Compound  Space group  Case  Theory  Remark  Average electron effective mass [m0]
Mg3ZnGe2O8  R-3m  -  PBEsol+D3(BJ)  -  0.29
monoclinic yttrium scandium indium nitride Y3Sc2InN6  Cm, monoclinic  biaxial ε∥ = -2.25%, (010) plane  LDA  -  0.34
Rb2CsScF6  I4/m  -  r2SCAN  -  0.52
monoclinic potassium iron selenide KFeSe2  C2/c, monoclinic  -  LDA  doubtful  2.06
CHfSiO6  P1  +2% biaxial strain in the (100) plane  SCAN  -  1.98
In2GaAlO6  P-6m2  -  LDA  -  0.24
ZnSiO3  Cm  +2% biaxial strain in the (001) plane, other dimensions held  PBE+D4  -  0.30
orthorhombic TlYOSe  Pmm2, orthorhombic  biaxial ε∥ = +1.6%, (010) plane  PBEsol  -  0.39
rhombohedral magnesium zinc selenide MgZn4Se5  R3m, rhombohedral  -  LAK  -  0.17
rhombohedral Si3Ge7  R3m, rhombohedral  -  SCAN  doubtful  0.26
rhombohedral B2CS  R3m, rhombohedral  -  PBEsol  -  0.35
tetragonal barium lead hafnium oxide BaPbHf2O6  P4/mmm, tetragonal  biaxial ε∥ = -1%, (001) plane  LDA  -  0.79
rhombohedral SnSi4C5  R3m, rhombohedral  -  GFN1-xTB (tight binding)  -  0.66
Pb2BiNbO6  Amm2  -3% biaxial strain in the (010) plane, other dimensions held  RPBE  doubtful: it relaxed to a cell whose proportions differ from the given one's by over 8%  0.53
trigonal magnesium zinc selenide MgZn3Se4  P3m1, trigonal  -  PBEsol  -  0.11
monoclinic AlAgSSe  Cc, monoclinic  biaxial ε∥ = +1.5%, (010) plane  SCAN  -  0.19
Mo4SSe7  Cm  +2.4% biaxial strain in the (100) plane, other dimensions held  PBE+D3(BJ)  -  0.72
Na5LiF6  C2/m  -1% uniaxial strain along [100]  PBE  -  0.59
cubic ZrHfCaSrO6  F-43m, cubic  at a pressure of 12 GPa  r2SCAN  -  0.49
orthorhombic lithium gallium hafnium oxide LiGaHf2O6  Pmm2, orthorhombic  -  PBEsol  -  0.54
tetragonal barium gallium tantalum oxide Ba2GaTaO6  P4/mmm, tetragonal  -  WC  -  0.42
AgCuTa2O6  R32  -  PBE  -  0.64
trigonal SnSiO4  P321, trigonal  -  PBE  -  0.57
sinoite (Si2N2O)  -  biaxial ε∥ = +2%, (100) plane  WC  -  0.51
trigonal potassium aluminum molybdenum oxide KAlMo2O8  P-3m1, trigonal  biaxial ε∥ = -1.2%, (0001) plane  PBE  doubtful  3.52
tetragonal potassium sodium fluoride K2Na3F5  I4/mmm, tetragonal  -  PBE  -  0.58
rhombohedral Ge3Si3N8  R3, rhombohedral  -  RPBE  -  0.36
tetragonal lead tin zirconium oxide Pb2SnZrO6  P4/mmm, tetragonal  -  WC  -  0.28
monoclinic Ge2Si3  Cm, monoclinic  -  PBE  -  0.23
monoclinic SnSiGe2O8  P2/m, monoclinic  +2.25% shear, axes [001] and [010]  r2SCAN+D3(BJ)  doubtful: the differences between the cells may be largely numerical noise or rounding  0.26
SnGeBi4S8  C2/m  -  vdW-DF-C09  -  0.18
hexagonal scandium indium aluminum oxide Sc2InAlO6  P-6m2, hexagonal  cell parameters taken from Sc2GaAlO6  r2SCAN  -  0.67